Computed values

Y4HfRu (P4/mmm), on the lattice of Sc4HfRu | HSE | mean density of states in a window of roughly ±0.2 eV centred on EF: 0.809 states/eV per atom
Y2N (R-3m) | rVV10 | mean density of states in a window of roughly ±0.2 eV centred on EF: 0.731 states/eV per atom | mean carrier speed at the Fermi energy: 3.148 10⁵ m/s
La2Pd3NiAl2 (P3m1) | GGA-PBEsol | mean density of states in a window of roughly ±0.2 eV centred on EF: 0.574 states/eV per atom | isotropic shear modulus μ (Hill approximation): 34.22 GPa | Hill-averaged Young's modulus: 91.27 GPa | single-crystal elastic constant C11: 160.7 GPa | single-crystal elastic constant C12: 78.36 GPa | single-crystal elastic constant C13: 62.63 GPa
V4ZnAlC2 (P-6m2) | WC | mean density of states in a window of roughly ±0.2 eV centred on EF: 0.586 states/eV per atom
Ag5Al (P4/mmm), +0.75% uniaxial strain along [100] | GGA-PBEsol | mean density of states in a window of roughly ±0.2 eV centred on EF: 0.287 states/eV per atom | strain-induced change in total energy: 0.426 meV per atom | tension-positive uniaxial stress: 0.542 GPa
HfFe5 (F-43m) | optPBE-vdW | mean density of states in a window of roughly ±0.2 eV centred on EF: 0.823 states/eV per atom | DOS spin polarization near EF: -22.69 % | maximum atom-resolved spin moment: 2.805 μ_B
In3PSb2 (P3m1) | rev-vdW-DF2 | mean density of states in a window of roughly ±0.2 eV centred on EF: 0.067 states/eV per atom
YScGe (P4/nmm) | r²SCAN+SOC | mean density of states in a window of roughly ±0.2 eV centred on EF: 0.722 states/eV per atom